Calculated properties

| crystal | space group | case | method | remark | E_surf [J m-2] | experimental value |
|---|---|---|---|---|---|---|
| BaHg2(AsO4)2 | R-3 | (11-20) surface | r2SCAN | - | 0.4 | - |
| (100) cubic K3BaNb4O12 surface | Im-3m | - | r2SCAN | - | 1.0 | - |
| (101) monoclinic Cd6BeNiCr16S32 surface | Cm | - | r2SCAN | may be polar | 0.9 | - |
| NbCrSn4 | F222 | (001) surface | PBEsol | - | 1.1 | - |
| (310) cubic TcN surface | Pm-3m | - | r2SCAN | - | 1.9 | - |
| (11-20) rhombohedral Ni3Pt4 surface | R3 | - | r2SCAN | - | 1.9 | - |
| (010) monoclinic Be3Al6GeSi2N12 surface | Pc | - | r2SCAN | - | 1.8 | - |
| (111) chalcopyrite CuGaS2 surface | - | - | r2SCAN | may be polar | 0.7 | - |
| HfCrAs | P-62m | (20-21) surface | r2SCAN | - | 1.6 | - |
| LiTaNb2N4 | Pbcn | (021) surface | r2SCAN | - | 2.4 | - |
| YReN3 | Pnma | (121) surface | r2SCAN | - | 1.3 | - |
| (NH4)2KSiF7 | P212121 | (101) surface | r2SCAN | - | 0.3 | - |
| (331) cubic MnFe5 surface | F-43m | - | r2SCAN | - | 2.2 | - |
| (021) orthorhombic V2Os2H3 surface | Pbam | - | r2SCAN | - | 1.8 | - |
| (001) tetragonal BaSe3 surface | P-42_1m | - | r2SCAN | - | 0.4 | - |
| (111) cubic Na2SrGe surface | Fm-3m | - | r2SCAN | perhaps lowered by a distortion | 0.3 | - |
| (013) orthorhombic Co2Be surface | Pnma | - | r2SCAN | - | 2.3 | - |
| (02-21) rhombohedral NaBiAlOsO6 surface | R3 | - | r2SCAN | - | 1.0 | - |
| (221) Heusler Co2TiSn surface | - | - | r2SCAN | - | 2.3 | - |
| (001) monoclinic NaBaBO3 surface | C2/m | - | r2SCAN | - | 0.6 | - |
| (110) body-centered cubic Ta surface | - | - | r2SCAN | - | 2.6 | Ta (Im-3m): mean surface energy 2.5 J/m² (solid at melting point) |
| HfTi2Mn8Zn | Cm | (11-1) surface | r2SCAN | - | 1.9 | - |
| (110) Bi2Ir2O7 pyrochlore surface | - | - | r2SCAN | - | 1.3 | - |
| V9Os3Ir2B22 | P-6m2 | (0001) surface | r2SCAN | - | 2.9 | - |
| NaTlBr4 | P21/c | (13-3) surface | r2SCAN+rVV10 | - | 0.1 | - |
| (130) orthorhombic GeS2 surface | Cmcm | - | r2SCAN | - | 0.0 | - |
| (001) orthorhombic Cm6NiSb2 surface | Immm | - | r2SCAN | - | 0.7 | - |
| Th2N2Te | I4/mmm | (001) surface, another cut | r2SCAN+rVV10 | may be polar | 1.8 | - |
| (105) tetragonal HfTe surface | I4_1md | - | r2SCAN | - | 1.1 | - |
| (010) monoclinic ordered CuI0.75Br0.25 surface | Cm | - | r2SCAN | - | 0.2 | - |
| L10 NiPd | P4/mmm | (100) surface | r2SCAN | - | 1.9 | - |
| Mn2Fe5GaN8 | I4/mmm | (110) surface | r2SCAN | - | 0.9 | - |